DFT results

When the reaction C2H5S* + H2 → EtSH + H* at a full inhibitor layer of ethanethiol (bound by EtSH → C2H5S* + ½ H2; 6.1 per nm²) on clean (110) surface of tungsten (1.48 nm² periodic slab, gas held at 10 Pa) is calculated with transition-state theory on r2SCAN+rVV10 (remark: this method missed its lab check on layers' densities and losses; a higher saddle may lie on the way; an unconfirmed saddle; the saddle covers only an earlier part of the step), the base-10 logarithm of the Arrhenius A factor for reaction from the adsorbed precursor state in s⁻¹ at 250 °C is 8.8, the decadic logarithm of the rate coefficient in s⁻¹ for reaction out of the adsorbed state at 250 °C is 2.1 and the lg of the reactive collision probability at the surface at 250 °C is -12.5.
When the reaction O-H* + MoO2Cl2 → O-MoO2Cl* + HCl at a full inhibitor layer of aniline (bound by aniline + OH* → C6H6N* + H2O; 3.6 per nm²) on Co native oxide surface model: wurtzite CoO(0001), 5.7 OH/nm², all bridging (lateral cell area: 1.40 nm²) is calculated with r2SCAN+rVV10, the Bader charge of the reacting H atom at the transition state is 0.42 e, the Bader charge of the reacting Mo atom at the transition state is 2.62 e and the Bader charge of the reacting Cl atom at the transition state is -0.46 e.
We ran optB88-vdW//r2SCAN+rVV10 on the reaction Ru(acac)2(CO)2 → Ru(acac)(CO)2* + acac* (Ru(acac)2(CO)2 = bis(acetylacetonato)dicarbonylruthenium) at a full inhibitor layer of acetic acid (bound by AcOH → C2H3O2* + ½ H2; 7.6 per nm²) on clean (0001) surface of ruthenium (lateral cell area: 1.57 nm²) (remark: not checked against measurements; a surface atom is drawn up, over an unknown barrier; from a constrained structure, not a true saddle) and found that its transition-state energy relative to the separated reactants is 6.39 eV, its ΔE‡ (from the adsorbed state) is 7.10 eV and its TS energy on the inhibited surface relative to that on the uninhibited surface, each at its best site is 9.00 eV.
When the reaction Ru(EtCp)* + H2 → RuH* + EtCpH on AlN(0001), with NH2 on three in four of the top Al atoms and NH3 on the rest, carrying the product of N-H* + Ru(EtCp)(dmpd) → N-Ru(EtCp)* + Hdmpd (lateral cell area: 1.00 nm²) is calculated with r2SCAN+rVV10 (remark: not checked against measurements; a structure isn't fully relaxed; the polar slab has an unscreened field; the precursor's own reaction is doubtful), the reaction energy between isolated reactants and isolated products is 3.13 eV and the energy cost of desorbing the volatile by-product is 2.27 eV.